First-principles data

MnSe (space group Cmc21), +2% uniaxial strain along [010], other dimensions held
functional: PBEsol
maximum local spin moment: 3.950 μ_B
E_strain: 1.187 meV atom⁻¹
axial stress under uniaxial loading (tensile positive): 1.169 GPa

GaSn4 (space group Ccce)
functional: PBE
computed energy gap: 0.00 eV

SnPtSe4, freestanding sheet
functional: SCAN
computed energy gap: 1.14 eV

HfZrTi2O8 (space group C222), +1.5% biaxial strain in the (001) plane
functional: PBE
atomic volume: 13.2 Å^3/atom

HfTe5 (space group Cmcm), -2% biaxial strain in the (010) plane
functional: PBE+D3(BJ)
E_strain: 9.275 meV atom⁻¹
avg. in-plane stress (+ = tension): -2.209 GPa

KRbH2 (space group P4/mmm)
functional: WC+SOC
computed direct band gap: 3.275 eV

CuIn4 (space group I4/mmm), +3% uniaxial strain along [001]
functional: PBE
remark: doubtful
E_strain: 0.927 meV atom⁻¹

Cd2SbI (space group P-6m2), at 0.5 GPa
functional: PBE
atomic volume: 30.9 Å^3/atom